When orthorhombic PbSnZnTe3 (Imm2, No. 44) is calculated with PBEsol, the E_f is -0.23 eV per atom.